Computed values

Calculations on TiCl₂ (titanium(II) chloride) (Fmm2, orthorhombic) ((010) in-plane biaxial strain of +1%, no out-of-plane cell relaxation) with r2SCAN+rVV10 (remark: doubtful) yield an electron effective mass m* of 1.25 m_e.
Calculations on Sc₅Ir₄Pd (P4/mmm, tetragonal) with MACE-MPA-0 (machine-learned potential) yield a bulk modulus B of 148 GPa.
Calculations on BaCeGe₂ (Cmcm, orthorhombic) with HSE12s yield a net spin moment of 0.41 μB per atom.
With HSE06, we obtain for CdCr₂VO₆ (R3, rhombohedral) (uniaxially strained by +1% along [112̄0]) a net spin moment of 0.70 μB per atom.
Calculations on RbLiCrO4 (P63) with B1WC yield a theoretical direct band gap of 4.467 eV.
With r2SCAN, we obtain for alpha′-Ag3In (Pm-3m) (+3.6% uniaxial strain along [111]) a density of states within about 0.2 eV of the Fermi energy of 0.290 states/eV per atom, an average Fermi velocity of 12.74 10⁵ m/s, a total energy per atom referenced to zero strain of 7.418 meV atom⁻¹ and a σ (uniaxial, tension positive) of 3.201 GPa.
With PBEsol, we obtain for B₄NPAs₂ (P4̄m2, tetragonal) (remark: doubtful: the cell is unstable against strain in DFT) an elastic tensor component C11 of 387.6 GPa, an elastic tensor component C12 of 37.69 GPa, an elastic tensor component C13 of 92.45 GPa, an elastic tensor component C33 of 352.5 GPa and an elastic tensor component C44 of -451.4 GPa.
With mTASK, we obtain for Ba₂NiN₂ (I4/mmm, tetragonal) a theoretical Eg of 1.42 eV.
With r2SCAN, we obtain for Ta3TiRh4Cu16 (P-43m) (at 2 GPa) a density of states within about 0.4 eV of the Fermi energy of 0.449 states/eV per atom.
With optB88-vdW, we obtain for Au₃TaTe₄ (P4̄2m, tetragonal) (biaxial ε∥ = +2%, (001) plane) a theoretical Eg of 0.00 eV.
With HSE06, we obtain for CeVO₄ (cerium(III) vanadate) (C2/c, monoclinic) (cell parameters taken from CeNbO₄) a net spin moment of 0.17 μB per atom.
With r2SCAN+rVV10, we obtain for HfNi₄S₄ (I4̄2m, tetragonal) ((110) in-plane biaxial strain of +1%, no out-of-plane cell relaxation) a density of states within about 0.2 eV of the Fermi energy of 0.845 states/eV per atom, a total energy per atom referenced to zero strain of 2.402 meV atom⁻¹ and a mean in-plane normal stress in the tension-positive convention of 2.389 GPa.